## Rb4OTe (Cmcm)
r²SCAN+rVV10 shifted to the HSE06 gap results
calculated onset above band gap: 0.18 eV
onset of direct absorption at 10 per μm: 3.37 eV
direct absorption at 589 nm: 0.00 per μm
efficiency of an ideal solar cell 0.5 μm thick by direct absorption: 13.1 %

## YNi$_{5}$B$_{2}$ (Immm)
r²SCAN results
elastic constant (C11): 275 GPa
elastic constant (C12): 157 GPa
elastic constant (C13): 151 GPa
elastic constant (C22): 346 GPa
elastic constant (C23): 117 GPa
elastic constant (C33): 292 GPa

## Y$_{3}$AsO$_{7}$ (Cmcm)
HSE results
calculated band gap: 4.60 eV

## VNi$_{2}$Pt$_{2}$ (C2/c)
r²SCAN results
site moments (V): -0.26 μB
site moments (Ni): 0.13 μB

## MgV5O10 (P1)
r²SCAN+U results
bulk modulus: 149 GPa

## YF$_{3}$ (P6$_{3}$/m)
r²SCAN results
bulk over shear modulus: 2.00
longitudinal sound speed: 5.28 km/s
transverse sound speed: 2.89 km/s
mean sound speed: 3.23 km/s
Debye temperature: 405 K
minimum lattice thermal conductivity: 1.1 W/(m K)

## Au$_{3}$Zn$_{2}$Ga$_{2}$ (C2/m)
r²SCAN results
electrons per atom (filled shells, Ga 4p): 2.4
band centre from the Fermi level (filled shells, Ga 4p): -4.09 eV

## Ca2LaRhO6 (P21/c)
r²SCAN results
volume: 13.6 Å³ per atom

## La$_{3}$RuAl (P$\bar{1}$)
r²SCAN results
mean Bader basin volume (La): 27.5 Å³
mean Bader basin volume (Ru): 27.4 Å³
mean Bader basin volume (Al): 34.3 Å³

## V$_{3}$OF$_{11}$ (Pc)
r²SCAN+U+rVV10 shifted to the HSE06 gap results
refractive index at 589 nm (along c): 1.74
refractive index at 589 nm (along b): 1.74
refractive index at 589 nm (perpendicular to the bc plane): 1.89

## Pd2SbTe2 (C2/m)
r²SCAN results
states at the Fermi level per eV per atom of its element (Pd 4d): 0.30
states at the Fermi level per eV per atom of its element (Sb 5s): 0.093
states at the Fermi level per eV per atom of its element (Sb 5p): 0.39
states at the Fermi level per eV per atom of its element (Te 5s): 0.033
states at the Fermi level per eV per atom of its element (Te 5p): 0.55

## Mn$_{3}$Cr$_{3}$Sn$_{2}$O$_{16}$ (Cm)
r²SCAN+U results
shear modulus: 67.1 GPa
Young's modulus: 174 GPa
Poisson ratio: 0.30
density: 5.06 g/cm³
hydrostatic bulk modulus: 140 GPa
universal anisotropy index: 0.36

## Ti$_{4}$Ir$_{2}$Zn$_{3}$ (C2/m)
r²SCAN results
remark: elastically unstable
elastic constant (C11): 247 GPa
elastic constant (C12): 125 GPa
elastic constant (C13): 108 GPa
elastic constant (C22): 238 GPa
elastic constant (C23): 101 GPa
elastic constant (C33): 147 GPa

## SrPd$_{4}$Zn$_{8}$ (I4/mmm)
r²SCAN results
wavelength (dip in reflectance): 390 nm
reflectance (dip in reflectance): 47 %

## Mg$_{4}$RhCu (P4/mmm)
r²SCAN results
volume: 17.1 Å³ per atom

## PdGeSbO$_{6}$ (C2/c)
r²SCAN results
electron density of states mass: 1.4 m_e
effective density of conduction states at 300 K: 4.4e+19 per cm³
distance to the next conduction band of its spin: 0.57 eV
distance to the conduction bottom of the other spin: 0.25 eV
hole mass: 1.6 m_e
hole density of states mass: 1.1 m_e